r2SCAN+rVV10//rev-vdW-DF2 run on H2* + O* -> OH* + H* step on the Mo(321) slab (remark: not checked against measurements) finished: reaction energy E_rxn, non-interacting separate adsorbates = -0.37 eV